Computed values

Compound  System  Functional  Remark  Thermochemical threshold at 0 K [eV]
gas-phase DEA reaction SiH$_{2}$ClBr + e⁻ → SiH$_{2}$Cl + Br⁻  -  CCSD(T)//ωB97X-D3(BJ)  not checked against measurements  0.70
the gas-phase dissociative ionization e⁻ + SiPhF2 → SiF2⁺ + Ph + 2 e⁻  -  ωB97M-V//ωB97X-D3(BJ)  not checked against measurements  12.81
gas-phase dissociative ionization e⁻ + Si(NMe2)2(NEtMe) → Si(NMe2)(NEtMe)⁺ + NMe2 + 2 e⁻  -  r2SCAN-D4//ωB97X-D3(BJ)  not checked against measurements  9.12
gas-phase ion-pair formation e⁻ + AcOnBu → CH3CH2CH2CH2OCO⁺ + CH3⁻ + e⁻  parent molecule: butyl acetate  ωB97M-V//ωB97X-D3(BJ)  not checked against measurements  10.78
the gas-phase dissociative electron attachment e⁻ + nacnac → CH3NC(CH3)CHC(CH3)NCH2⁻ + H  parent molecule: the neutral radical of the N,N'-dimethyl-2,4-pentanediiminato ligand  B2GP-PLYP-D3(BJ)//ωB97X-D3(BJ)  not checked against measurements; spin-contaminated  1.44
gas-phase dissociative electron attachment e⁻ + ZnEt(NHMe) → Zn(NHMe)⁻ + C2H5  -  CCSD(T)//ωB97X-D3(BJ)  not checked against measurements  1.83
gas-phase dissociative ionization e⁻ + MoMeF2 → MoF2 + CH3⁺ + 2 e⁻  -  PBE0-D3(BJ)//ωB97X-D3(BJ)  not checked against measurements  12.60
the gas-phase dissociative ionization e⁻ + GeCl3(OMe) → GeCl2(OMe) + Cl⁺ + 2 e⁻  -  B2GP-PLYP-D3(BJ)//ωB97X-D3(BJ)  not checked against measurements  16.75
the gas-phase ion-pair formation e⁻ + SbFBr → SbF⁺ + Br⁻ + e⁻  -  PBE0-D3(BJ)//ωB97X-D3(BJ)  not checked against measurements  8.26
gas-phase dissociative ionization e⁻ + SbHMe → SbMe + H⁺ + 2 e⁻  -  ωB97M-V//ωB97X-D3(BJ)  not checked against measurements  16.08
gas-phase ion-pair formation e⁻ + SnH3(SiMe3) → SnH2(SiMe3)⁺ + H⁻ + e⁻  -  ωB97M-V//ωB97X-D3(BJ)  not checked against measurements  8.94
electron-induced heterolytic dissociation RuH$_{2}$(CO)$_{2}$ → RuH$_{2}$(CO)⁻ + CO⁺ in the gas phase  -  r2SCAN-D4//ωB97X-D3(BJ)  not checked against measurements  14.71
the gas-phase dissociative ionization e⁻ + Ru(PH3) → Ru⁺ + PH3 + 2 e⁻  -  CCSD(T)//ωB97X-D3(BJ)  not checked against measurements; a species has a lower, rearranged form; an atom's spin-orbit lowering may be too small  8.36
the gas-phase dissociative electron attachment e⁻ + C5F10O → CF3C(O)C(CF3)2⁻ + F  parent molecule: perfluoro(3-methyl-2-butanone)  ωB97M-V//ωB97X-D3(BJ)  not checked against measurements  0.34
process e⁻ + Ta(SH)$_{5}$ → Ta(SH)$_{4}$ + SH⁻ (dissociative attachment, gas phase)  -  ωB97M-V//ωB97X-D3(BJ)  not checked against measurements  0.16
gas-phase DI process e⁻ + C$_{2}$F$_{5}$CH=CH$_{2}$ → 2e⁻ + CH$_{2}$CHCF$_{2}$CF$_{2}$⁺ + F  parent molecule: 3,3,4,4,4-pentafluoro-1-butene  PBE0-D3(BJ)//ωB97X-D3(BJ)  -  13.50
gas-phase dissociative electron attachment e⁻ + AlH2(tBu) → AlH(tBu) + H⁻  -  B2GP-PLYP-D3(BJ)//ωB97X-D3(BJ)  not checked against measurements  2.97
F-atom loss on electron ionization of gaseous SiFI2 (products: SiI2⁺ + F + 2 e⁻)  -  CCSD(T)//ωB97X-D3(BJ)  not checked against measurements  13.36
the gas-phase dissociative electron attachment e⁻ + (CF3)2CHOH → CF3CH(O)CF3 + H⁻  parent molecule: hexafluoroisopropanol  PBE0-D3(BJ)//ωB97X-D3(BJ)  not checked against measurements  3.88
the gas-phase ion-pair formation e⁻ + InFBr2 → InBr2⁺ + F⁻ + e⁻  -  CCSD(T)//ωB97X-D3(BJ)  not checked against measurements  8.99
the gas-phase dissociative ionization e⁻ + CuCl(CNMe) → Cu(CNMe)⁺ + Cl + 2 e⁻  CNMe: methyl isocyanide  B2GP-PLYP-D3(BJ)//ωB97X-D3(BJ)  not checked against measurements  10.72
gas-phase dissociative electron attachment e⁻ + MoMe2 → MoMe + CH3⁻  -  ωB97M-V//ωB97X-D3(BJ)  not checked against measurements  2.30
the gas-phase dissociative ionization e⁻ + Nb(O)H2 → Nb(O)H⁺ + H + 2 e⁻  -  CCSD(T)//ωB97X-D3(BJ)  not checked against measurements; some of this molecule's thresholds have a large triples correction  10.47
the gas-phase dissociative electron attachment e⁻ + RhCl(PF3)2 → RhCl(PF3)⁻ + PF3  -  r2SCAN-D4//ωB97X-D3(BJ)  not checked against measurements  -0.72